Crystal & Case & Functional & Remark & Isotropic ⁹¹Zr hyperfine coupling a [MHz] \\
\hline
m-zirconia & nearest-neighbor N_O–N_O pair, charge +2, spin 1, on the O site with 3 Zr at a mean 2.09 Å and the O site with 3 Zr at a mean 2.09 Å, about C1 symmetry, nucleus: Zr with 6 O at 2.03 to 2.31 Å and 1 N at 2.35 Å, 3.13 Å from the atom with the most spin & PBEsol on HSE06 geometries & the ground state is unsure; the isotropic part is numerically unsure by about 3 MHz; the isotropic part lacks core polarization & -22.1 \\